Computed values

According to vdW-DF3-opt2, Fe2P-type Pd2Ge has a net magnetization of 0.0 μB per atom.